Computed values

Within r²SCAN+rVV10, a surface Hf atom (bonded to 5 O and F, and to F of the adsorbate; 3.2 Å below the adsorbate-free surface's top heavy atom; one of 2 alike) beside reacted XeF2 (split into Xe (with no bond to the surface) and 2 × F (on Hf)) on amorphous HfO2 bearing 6.7 fluorine atoms per square nanometer (coverage 0.84 × 10¹⁴ cm⁻²) (remark: one small patch, and a learned potential made the glass; the surface is metastable, as it has a lower form; other products may be lower) is found to have a minimum bond distance r_min(Hf–O) of 2.04 angstrom, a longest Hf–O bond of 2.75 angstrom, a bonded Hf–F distance of 2.14 angstrom and a surface–adsorbate Hf–F bond length of 1.93 angstrom.

Within RPBE ΔSCF on r²SCAN+rVV10 geometries, a C atom (bonded to 3 H, and to Ti of the surface) of intact adsorbed CH3 on bare TiN (100) substrate (coverage 0.86 × 10¹⁴ cm⁻²) (remark: not checked against measurements; the hole is probably overscreened in this small cell) is found to have a shift in C 1s core ionisation energy (binding energy plus adsorbate-free surface work function) relative to carbon attached to 4 H in CH4 gas of -5.05 eV.

A Re substitutional on Ga (ReGa) in wurtzite GaN (q = +2, 2 unpaired spins) was studied in r2SCAN, where its distance of the rhenium atom from its nominal lattice position equals 0.06 angstrom.

A Cu substitutional on Al (CuAl) in zinc-blende AlP was studied in r2SCAN (remark: this charge state isn't settled), where its r_min(Cu–P), charge state q = 0 equals 2.29 angstrom and its displacement of Cu from the lattice site in charge state 0 equals 0.08 angstrom.

the reaction SiF2* → SiF* + F* on Pt(111) was studied in harmonic transition-state theory on optB88-vdW//rev-vdW-DF2 (remark: the same calculation in rev-vdW-DF2 missed its lab check on barriers), where its lg(k_fwd/s⁻¹) at 200 °C equals -5.2, its lg(k_fwd/s⁻¹) at 300 °C equals -2.1, its lg(k_fwd/s⁻¹) at 400 °C equals 0.1, its base-10 logarithm of the per-site reverse rate constant in s⁻¹ at 300 °C and unit coverages equals 12.7 and its log10 of the reaction probability per gas-surface collision at 300 °C equals 0.0.

the gas-phase dissociative electron attachment e⁻ + V(tBu)Cl3 → V(tBu)Cl2 + Cl⁻ was studied in ωB97M-V//ωB97X-D3(BJ) (remark: not checked against measurements), where its thermochemical threshold at 0 K equals -0.26 eV.

Within PBE0-D3(BJ)//ωB97X-D3(BJ), the gas-phase oxidative addition Ir(CH2CHCH2)(CO)2 + SiH4 → IrH(CH2CHCH2)(SiH3)(CO)2 (remark: the same calculation in ωB97M-V missed its lab check on activation energies) is found to have an enthalpy of activation at 298 K (singlet pathway, from separated reactants) of -3.4 kJ/mol.

Within HSE06, tetragonal P42/nmc ZrO2 with Mg and Ta substituting 6.25% and 12.5% of the cations, respectively (relaxed lattice parameters and positions (zero stress), one Zr26Ta4Mg2O64 SQS, no configurational averaging) (remark: not checked against measurements; the tetragonal cell is distorted, and is tetragonal only on average) is found to have a minimum pseudocubic lattice parameter of 5.050 angstrom, a bpc (apc ≤ bpc ≤ cpc) of 5.066 angstrom and a longest pseudocubic lattice parameter of 5.213 angstrom.

Within DD-PBE0 on HSE06 geometries, B on Ga's site next to a vacancy of Ga in zinc-blende GaAs (F-43m) (charge -2, spin 1/2, about Cs symmetry, nucleus: As with 1 B at 2.13 Å and 2 Ga at 2.50 Å, with the most spin) (remark: the isotropic part lacks core polarization) is found to have an A_iso(⁷⁵As) of 215 MHz and a b(⁷⁵As) (anisotropic hf term, A∥ = a + 2b) of 158 MHz.

An O atom (bonded to 2 In and 1 Ga; 2.92 Å from the defect) at an O vacancy holding one H (charge -1; as H on metal; the missing O was bonded to 3 Ga; nearest metals Ga at 1.5 Å, Ga at 2.1 Å, Ga at 2.4 Å, Ga at 3.7 Å and Ga at 3.8 Å) in amorphous In-Ga-Zn-O (In:Ga:Zn = 1:4:1) was studied in HSE06 on r²SCAN geometries (remark: such values missed their lab check; a learned potential made the glass; metals trap two of the electrons, and in HSE06 such forms are almost never as stable as charge +1), where its C_Q (e²qQ/h) of ¹⁷O equals 5.57 MHz.

Ti substituting for Ni at the Σ7 (321)[-111] symmetric tilt grain boundary in CsCl-type NiAl (A = 0.92 nm² per solute) was studied in PBEsol (remark: not checked against measurements), where its ΔE_seg for the lowest-energy segregation site, bulk NiAl substitutional reference (negative = attractive) equals -1.13 eV.

An N atom (in H3N2; bonded to H and N, and to 2 Cu of the surface) of the adsorbed product of the step N2H4 → NHNH2* + H* (N2H4 dissociates at a bond to H) on bare Cu(111) (coverage 1.14 per nm²) was studied in PBEsol ΔSCF on r²SCAN+rVV10 geometries (remark: not checked against measurements; the product may have lower forms), where its N 1s binding energy shift with respect to N bound to 2 H and another N in gaseous N2H4 (adsorbate-free surface's work function added) equals -2.31 eV.

C2H4/Cu2O(111), clean surface (intact molecule, surface coverage 0.81 nm^-2) was studied in ωB97M-V//r²SCAN+rVV10, where its adsorption energy, defined as E(adsorbate/surface) − E(surface) − E(free adsorbate) equals -1.31 eV.

Within transition-state theory on RPBE with r²SCAN+rVV10's prefactor, a single In adatom on bare ZrN(100) (remark: the same calculation in r2SCAN+rVV10 missed its lab check on barriers; the program warned about an electronic state) is found to have a hopping rate per path in the easiest direction at 25 °C of 27000 s⁻¹, a hopping rate per path in the easiest direction at 100 °C of 1.1e+06 s⁻¹, a hopping rate per path in the easiest direction at 250 °C of 6.8e+07 s⁻¹ and a hopping rate per path in the easiest direction at 400 °C of 6.9e+08 s⁻¹.

Within RPBE ΔSCF on r²SCAN+rVV10 geometries, an O atom (bonded to C; one of 3 alike) of intact adsorbed Co(CO)3(NO) on clean Ir(111) surface (coverage 0.98 × 10¹⁴ cm⁻²) (remark: not checked against measurements; at best metastable, as a reacted form is lower) is found to have a BE(O 1s) + Φ(adsorbate-free surface) − BE(O 1s, O bonded to C in Co(CO)3(NO) gas) of -3.24 eV.

A surface Al atom (bonded to F and 3 N; 1.7 Å below the adsorbate-free surface's top heavy atom; one of 2 alike) beside intact adsorbed MoO2Cl2 on AlN(0001) with a 3:4 ratio of adsorbed F to top-layer Al (coverage 1.00 × 10¹⁴ cm⁻²) was studied in r²SCAN on r²SCAN+rVV10 geometries (remark: the slab has an unscreened polarization field; a bond of the surface opens), where its ground-state Bader charge of Al equals 2.43 e, its final-state Bader charge of Al, including the core-hole charge equals 2.78 e and its difference between the highest and lowest initial-state Al 2p3/2 shifts of like atoms equals 0.10 eV.